## CoTiF₆ (Fm3̄m, no. 225), at the lattice parameters of CoZrF₆
r²SCAN results
remark: doubtful: the run may have ended in a false, metastable or unconverged electronic or spin state
computed Eg: 0.00 eV

## RuNb₂CN₂ (C2/m, no. 12), at a pressure of 8 GPa
PBE+rVV10L results
computed Eg: 0.00 eV

## monoclinic InSe (C2/m)
HSE06@PBE results
computed Eg: 1.07 eV
lab value: InSe (phase not stated): band gap 1.26 eV (bulk)

## IrPtSi₂ (Pmn2₁, no. 31)
r²SCAN results
computed Eg: 0.00 eV